SevenNet-l3i5 (machine-learned potential) predicts that Ba4Zr3PbO12 (space group #229) has a formation energy from the elements of -2.8 eV per atom.
HSEsol gives Zn7Se5Te2 (space group #160) a calculated Eg of 1.4 eV.
r²SCAN gives PbSnO3 (space group #160) a lowest zone-center optical phonon frequency (negative if imaginary) of 69.19 cm⁻¹, an average high-frequency dielectric constant of 5.212, an isotropically averaged refractive index n(λ → ∞) of 2.283 and a birefringence (ne − no) of -0.021.
GGA-PBEsol gives L1₂-ordered Pt3Ag (ε_[110] = +2%, uniaxial) a DOS within ~0.2 eV of EF of 0.917 states/eV per atom, a Fermi-surface average of vF of 4.229 10⁵ m/s, a strain-induced change in total energy of 3.221 meV/atom and an applied uniaxial stress (σ > 0 for tension) of 3.195 GPa.